Calculated properties

monoclinic hafnium oxide, Fe at the Hf position, charge +2, spin 3, about C1 symmetry, nucleus: O with 1 Fe at 2.04 Å and 3 Hf at 2.11 to 2.22 Å, 2.04 Å from the atom with the most spin by HSE06 hybrid DFT (remark: a lower, rearranged state exists) => p-projected spin magnetization within the atom's PAW sphere 0.101 electrons
theta-alumina, N at the O position, charge +2, spin 1/2, on the O site with 3 Al at a mean 1.83 Å, about C1 symmetry, nucleus: O with 3 Al at 1.76 to 1.87 Å, 2.56 Å from the atom with the most spin by HSE06 hybrid DFT => p-projected spin magnetization within the atom's PAW sphere 0.021 electrons
α-quartz silica [No. 154], complex of C at the Si position and Ge at the Si position, charge -1, spin 1/2, about C1 symmetry, nucleus: O with 1 Si at 1.60 Å and 1 Ge at 1.81 Å, 1.81 Å from the atom with the most spin by HSE06 hybrid DFT (remark: this charge is never the stable one) => p-projected spin magnetization within the atom's PAW sphere 0.026 electrons
monoclinic zirconia [No. 14], As at the O position, charge +2, spin 1/2, on the O site with 3 Zr at a mean 2.09 Å, about C1 symmetry, nucleus: O with 3 Zr at 2.04 to 2.15 Å, 2.67 Å from the atom with the most spin by HSE06 hybrid DFT (remark: this charge is never the stable one) => p-projected spin magnetization within the atom's PAW sphere 0.031 electrons